Simulation summary

In on Ga's site next to interstitial F in wurtzite GaN (P63mc) (charge 0, spin 1/2, about C1 symmetry, nucleus: Ga with 4 N at 1.91 to 1.94 Å, 1.91 Å from the atom with the most spin) was studied in DFT-HSE06 (remark: this charge is never the stable one; the isotropic part lacks core polarization), where its ⁶⁹Ga principal hyperfine coupling constant (smallest in magnitude) equals -89.2 MHz, its intermediate-magnitude principal value of the ⁶⁹Ga hyperfine tensor equals -99.2 MHz and its gallium-69 hyperfine parameter along the principal axis of strongest coupling equals -104 MHz.